DFT results

HSE06@PBE run on CaSeO4 (space group I41/a) finished: calculated lowest direct bandgap = 5.505 eV
GLLB-SC run on Ba2SrPbS4 (space group P2/m) finished: calculated lowest direct bandgap = 4.181 eV
HSE06+D3(BJ) run on Pd2GeO6 (space group C2/m) finished: calculated lowest direct bandgap = 3.142 eV
DFT-r2SCAN run on rhombohedral Zn2AlBiO6 (space group #146) finished: calculated lowest direct bandgap = 1.137 eV
DFT-HSE06 run on tetragonal BaCrO4 (space group #88), -1.5% uniaxial strain along [100] finished: calculated lowest direct bandgap = 3.952 eV [experiment: unstrained BaCrO4 (Pnma): band gap 2.63 eV]
DFT-r2SCAN run on tetragonal In2GaAs3 (space group #115) finished: calculated lowest direct bandgap = 0.198 eV
evGW0@r2SCAN run on monoclinic C6H4BrNO (space group #4) finished: calculated lowest direct bandgap = 2.624 eV
r2SCAN+D3(BJ) run on triclinic C12H4F4Cl2O2 (space group #2) finished: calculated lowest direct bandgap = 1.543 eV
DFT-HSE06 run on Cs2PdF3Br (space group Amm2) finished: calculated lowest direct bandgap = 3.450 eV
DFT-PBEsol run on orthorhombic Na2PtS2 (space group #71), +1.6% uniaxial strain along [010], other dimensions held finished: calculated lowest direct bandgap = 1.443 eV
DFT-HSE06 run on tetragonal Ti2GeSiO8 (space group #82) finished: calculated lowest direct bandgap = 4.230 eV
optB88-vdW run on rhombohedral Cd2Zn3Se3Te2 (space group #160), at 1 GPa (remark: doubtful: the gap is so narrow that the bands may be crossed or inverted) finished: calculated lowest direct bandgap = 0.028 eV